With PBEsol, we obtain for fcc Cu asymmetric Σ75 grain boundary (3 -4 0)/(2 -11 10) (52.2°) with interstitial H (rank 3 among 151 sites, lowest MLIP energy first, solute density 1.04 nm⁻²) (remark: not checked against measurements; may depend on the cell's size) a segregation energy, E_seg = E(segregated) − E(most stable site in bulk Cu) of -0.20 eV.